Simulation summary

compound & space group & case & functional & mean atomic volume [Å^3/atom] \\
\hline
La4PAsBiSb & P2/m, #10 & - & MACE-MPA-0 (machine-learned potential) & 32.1 \\
In5NP2As2 & R3m & at 4 GPa & HSE06 & 23.4 \\
Co4N & Pm-3m, #221 & (111) in-plane biaxial strain of -3% & AM05 & 9.6 \\
MgSrCa2 & Cmmm, #65 & - & HSE06 & 41.1 \\
MoNbTiSi6 & P2, #3 & - & r2SCAN & 13.9 \\
Zn7MgS5Se3 & P3m1, #156 & - & PET-OMat-S+D3(BJ) (machine-learned potential) & 21.0 \\
Pt2IBr3 & P1 & -3% biaxial strain in the (001) plane & r2SCAN & 29.8 \\
In3ScBN5 & R3m, #160 & - & PET-MAD-S 1.6 (machine-learned potential) & 13.6 \\
MgGeN2 & R3m, #160 & (10-10) in-plane biaxial strain of +3% & PET-OMat-S (machine-learned potential) & 12.9 \\
SnIn2MgAs4 & I-42m, #121 & (001) in-plane biaxial strain of +1% & CHGNet 0.3.0 (machine-learned potential) & 28.9 \\
YPbGe & Pm & - & MACE-MPA-0 (machine-learned potential) & 25.4 \\
Mo2ZrHf3N6 & P-6m2, #187 & - & r2SCAN & 11.1 \\
InZn2Cu3Hf3Mg3 & Imm2, #44 & - & HSE06 & 17.4 \\
MoPd4 & I4/m & - & r2SCAN-L & 15.1 \\
Al4N2PAs & P3m1 & - & PBEsol & 15.4 \\
Ru6Hf2B & Fm-3m, #225 & - & SCAN+rVV10 & 13.9 \\